Computed values

Q: What does r2SCAN meta-GGA give for neutral interstitial F in ZrVF<sub>6</sub> in I4/mmm (32 atoms/cell)?
A: The largest shift of a host atom is 0.476 Å.

Task: estimate the DFT-LDA result for a neutral Zr vacancy in ZrTiNO in R3m (28-atom cell).
Answer: density of states within about 0.4 eV of the Fermi level 0.381 states/eV per atom

Task: estimate the DFT (PBE) result for Zr<sub>2</sub>GeSiO<sub>8</sub> in Imm2 (remark: doubtful: it includes the strain energy of another functional's geometry).
Answer: formation energy -2.58 eV/atom

Q: What does PET-OMat-S (machine-learned potential) give for Fe<sub>2</sub>CoNi(110) surface in P4/mmm (6.2 Å thin film)?
A: The surface energy is 2.06 J/m2.

Task: estimate the DFT (PBEsol) result for the (110) surface of MgTa2O6 in Pmn21 (8.9 Å film).
Answer: ionization energy 8.29 eV

Task: estimate the WC result for a neutral In vacancy (site 2 of 2) in Cu4In3GaO8 in P-3m1 (48-atom cell, from the pure elements) (remark: doubtful: it includes the strain energy of another functional's geometry).
Answer: formation energy 6.49 eV

Q: What does MACE-MPA-0 (machine-learned potential) give for a neutral vacant Se site (site 3 of 4) in Cd<sub>3</sub>SSe<sub>2</sub> in Cm (pure-element reservoirs, 36-atom supercell)?
A: The formation energy is 2.56 eV.

Task: estimate the DFT (PBEsol) result for hexagonal gadolinium oxide(0001) surface in P-3m1 (11.5 Å thin film) (remark: doubtful: it includes the strain energy of another functional's geometry).
Answer: surface energy 0.82 J/m2

Q: What does DFT (PBEsol) give for a (10-10) slab of sodium bismuthide (Na<sub>3</sub>Bi) (approx. thickness 9 Å, K instead of the outermost Na)?
A: The theoretical band gap is 0.00 eV.

Q: What does PET-MAD-S 1.6 (machine-learned potential) give for tetragonal tungsten trioxide(100) surface in P4/ncc (13.2 Å thin film)?
A: The surface energy is 0.89 J/m2.

Task: estimate the DFT (PBEsol) result for neutral In on the Ga site in InGaNSb in R3m (28 atoms/cell).
Answer: density of states within about 0.4 eV of the Fermi level 0.246 states/eV per atom

Experiment gives HfCl4 (P2/c) a formation enthalpy of -237 kcal/mol (298 K).
Task: estimate the rev-vdW-DF2 result for hafnium tetrachloride (HfCl<sub>4</sub>) in P2/c (remark: doubtful: it includes the strain energy of another functional's geometry).
Answer: formation energy -2.00 eV/atom

Task: estimate the r2SCAN meta-GGA result for PbGeSe<sub>2</sub> in I4<sub>1</sub>/amd (remark: doubtful: it includes the strain energy of another functional's geometry).
Answer: energy of mixing from PbSe and GeSe in the I4/mmm structure 53.63 meV/atom

Q: What does DFT (PBE) give for the (110) surface of HfTaNbC3 in I4mm (6.8 Å film)?
A: The work function is 3.37 eV.

Q: What does r2SCAN meta-GGA give for Pb<sub>4</sub>SnS<sub>5</sub>(010) surface in Immm (8.7 Å thin film)?
A: The surface energy is 0.28 J/m2.

Task: estimate the DFT (PBE) result for hexagonal lithium antimonide(0001) surface in P6<sub>3</sub>/mmc (16.7 Å thin film).
Answer: mean distance to the nearest neighbour 2.681 Å, distance between the film's outermost nuclei 14.88 Å and shortest distance between two atoms 2.593 Å